crystal & space group & case & functional & result \\
\hline
Co3Sn7 & Im-3m & - & PBEsol+DMFT at 600 K with a fixed double counting, paramagnetic & paramagnetic DMFT band gap 0.0 eV; effective mass enhancement from dynamical mean-field theory 1.21; electronic specific heat coefficient γ per formula unit from dynamical mean-field theory 13.8 mJ/(mol K²); largest equal-time local moment ⟨m_z²⟩^(1/2) from dynamical mean-field theory (DMFT) 1.38 μ_B; largest long-lived local moment of the paramagnet along a single axis from dynamical mean-field theory 0.10 μ_B \\
Ti4Mn2N & Fd-3m & double counting: fixed, bands: pbesol, kelvin: 600 & PBEsol+DMFT at 600 K with a fixed double counting, paramagnetic & paramagnetic DMFT band gap 0.0 eV; effective mass enhancement from dynamical mean-field theory 1.40; electronic specific heat coefficient γ per formula unit from dynamical mean-field theory 26.8 mJ/(mol K²); largest long-lived local moment of the paramagnet along a single axis from dynamical mean-field theory 0.70 μ_B; largest equal-time local moment ⟨m_z²⟩^(1/2) from dynamical mean-field theory (DMFT) 2.22 μ_B \\